Simulation summary

| Formula | Space group | Method | Remark | Heat of formation [eV/atom] | measured |
|---|---|---|---|---|---|
| orthorhombic AsB8N7 | Fmm2, No. 42 | PET-OMat-S (machine-learned potential) | doubtful: it includes the strain energy of another functional's geometry | -0.72 | - |
| orthorhombic NbTaW2 | Pmmm, No. 47 | DFT (r2SCAN) | - | -0.05 | - |
| orthorhombic MoO8Ti2V | Cmm2, No. 35 | DFT (PBE) | - | -2.56 | - |
| Pt3Cd | Pm-3m | RPBE | doubtful: it includes the strain energy of another functional's geometry | -0.18 | - |
| monoclinic BiSb3Te6 | C2/m, No. 12 | r²SCAN+D4 | doubtful: it includes the strain energy of another functional's geometry | -0.16 | - |
| hexagonal AlGa2N3 | P63mc, No. 186 | DFT (PBE) | - | -0.75 | - |
| triclinic Al6GaO12Y | P1, No. 1 | SevenNet-l3i5 (machine-learned potential) | - | -2.86 | - |
| rhombohedral C2GeIn4 | R3m, No. 160 | SCAN | doubtful: it includes the strain energy of another functional's geometry | 0.78 | - |
| WC-type tantalum monoarsenide | - | DFT (PBEsol) | - | -0.60 | - |
| trigonal CoIrNi | P3m1, No. 156 | SevenNet-0 (machine-learned potential) | - | 0.09 | - |
| rhombohedral Co2NiPt | R3m, No. 160 | DFT (PBEsol) | - | 0.04 | - |
| r-boron nitride | R3m, No. 160 | r²SCAN+rVV10 | - | -1.41 | formation enthalpy = -1.283 eV/atom (r-BN (rhombohedral), 298 K, derived from measured w-BN to r-BN transformation enthalpy, transformation enthalpy calorimetry) |